{"formula": "ordered Ba0.2Sr0.8O", "sg": "I4/m", "xc": "r²SCAN+rVV10", "modulus of rigidity (G) [GPa]": 54, "E-modulus [GPa]": 136}
{"formula": "ThPt12", "sg": "Immm", "xc": "r²SCAN", "modulus of rigidity (G) [GPa]": 59, "E-modulus [GPa]": 157}
{"formula": "trimolybdenum phosphide", "sg": "I-42m", "xc": "r²SCAN+rVV10", "modulus of rigidity (G) [GPa]": 110, "E-modulus [GPa]": 292}
{"formula": "brownmillerite Sr2Fe2O5", "sg": "Ima2", "xc": "r²SCAN+U", "modulus of rigidity (G) [GPa]": 57, "E-modulus [GPa]": 149}
{"formula": "barium chromate(V)", "sg": "C2", "xc": "r²SCAN+U", "modulus of rigidity (G) [GPa]": 35, "E-modulus [GPa]": 91}
{"formula": "AlTiTe3Cl", "sg": "P2/m", "xc": "r²SCAN+D4", "modulus of rigidity (G) [GPa]": 11, "E-modulus [GPa]": 27}
{"formula": "KSbO2", "sg": "C2/c", "xc": "r²SCAN+rVV10", "modulus of rigidity (G) [GPa]": 21, "E-modulus [GPa]": 52}
{"formula": "NaBa2LaPt2Zn2C12", "sg": "P-3m1", "xc": "r²SCAN+rVV10", "modulus of rigidity (G) [GPa]": 59, "E-modulus [GPa]": 150}
{"formula": "Al4BiSb3", "sg": "I-42m", "xc": "r²SCAN", "modulus of rigidity (G) [GPa]": 31, "E-modulus [GPa]": 78}
{"formula": "Hf3AsN3", "sg": "P-31m", "xc": "r²SCAN", "modulus of rigidity (G) [GPa]": 59, "E-modulus [GPa]": 155}
{"formula": "Nb4VS4", "sg": "C2/m", "xc": "GGA-PBEsol", "modulus of rigidity (G) [GPa]": 74, "E-modulus [GPa]": 191}
{"formula": "TmV31C31H", "sg": "C2/m", "xc": "r²SCAN", "modulus of rigidity (G) [GPa]": 204, "E-modulus [GPa]": 497}
{"formula": "NiCuAl3", "sg": "P-3m1", "xc": "r²SCAN", "modulus of rigidity (G) [GPa]": 69, "E-modulus [GPa]": 177}
{"formula": "HfSn2", "sg": "Fddd", "xc": "r²SCAN", "modulus of rigidity (G) [GPa]": 33, "E-modulus [GPa]": 84}
{"formula": "CuAlS2", "sg": "Pmc21", "xc": "r²SCAN+rVV10", "modulus of rigidity (G) [GPa]": 37, "E-modulus [GPa]": 97}
{"formula": "Cu6WSiSe8", "sg": "F-43m", "xc": "r²SCAN+rVV10", "modulus of rigidity (G) [GPa]": 23, "E-modulus [GPa]": 60}
{"formula": "Rb2Ba2Te3", "sg": "I213", "xc": "r²SCAN+rVV10", "modulus of rigidity (G) [GPa]": 15, "E-modulus [GPa]": 38}
{"formula": "Pd5AuSn2", "sg": "P4/mmm", "xc": "r²SCAN", "modulus of rigidity (G) [GPa]": 32, "E-modulus [GPa]": 91}
{"formula": "CoAsO4", "sg": "I41md", "xc": "r²SCAN+U", "modulus of rigidity (G) [GPa]": 126, "E-modulus [GPa]": 323}
{"formula": "HfTa2C3", "sg": "P63mc", "xc": "r²SCAN", "modulus of rigidity (G) [GPa]": 222, "E-modulus [GPa]": 537}
{"formula": "Mg6ZnAlSbTe7", "sg": "Pmn21", "xc": "r²SCAN+rVV10", "modulus of rigidity (G) [GPa]": 16, "E-modulus [GPa]": 42}
{"formula": "ZrSi2-type titanium digermanide", "xc": "LDA", "modulus of rigidity (G) [GPa]": 88, "E-modulus [GPa]": 214}
{"formula": "haydeeite (Cu3Mg(OH)6Cl2)", "xc": "r²SCAN+U+rVV10", "modulus of rigidity (G) [GPa]": 29, "E-modulus [GPa]": 74}
{"formula": "Ca2Au2O7", "sg": "Imma", "xc": "r²SCAN", "modulus of rigidity (G) [GPa]": 78, "E-modulus [GPa]": 200}
{"formula": "NaTiW5Si12N24", "sg": "Pmm2", "xc": "r²SCAN+rVV10", "modulus of rigidity (G) [GPa]": 57, "E-modulus [GPa]": 146}
{"formula": "Mn6Ti8O25", "sg": "Pm-3m", "xc": "r²SCAN+rVV10", "modulus of rigidity (G) [GPa]": 51, "E-modulus [GPa]": 134}
{"formula": "Hf2PbB3", "sg": "P-6m2", "xc": "r²SCAN", "modulus of rigidity (G) [GPa]": 71, "E-modulus [GPa]": 174}
{"formula": "ErCo3Si2", "sg": "P63/mmc", "xc": "r²SCAN", "modulus of rigidity (G) [GPa]": 119, "E-modulus [GPa]": 295}
{"formula": "PdPtZnPb", "sg": "Cmcm", "xc": "r²SCAN", "modulus of rigidity (G) [GPa]": 37, "E-modulus [GPa]": 101}
{"formula": "In2Se2S", "sg": "I41/amd", "xc": "r²SCAN+rVV10", "modulus of rigidity (G) [GPa]": 15, "E-modulus [GPa]": 42}
{"formula": "Mo3Se3I", "sg": "R-3", "xc": "r²SCAN", "modulus of rigidity (G) [GPa]": 26, "E-modulus [GPa]": 65}
{"formula": "CsLaTi2O6", "sg": "P4/mmm", "xc": "r²SCAN", "modulus of rigidity (G) [GPa]": 42, "E-modulus [GPa]": 108}